Computed values

formula & space group & case & theory & calculated electronic band gap [eV] \\
\hline
Mo4W5 & C2/m & (100) surface plane, 18.9 Å thick film & DFT-r2SCAN & 0.0 \\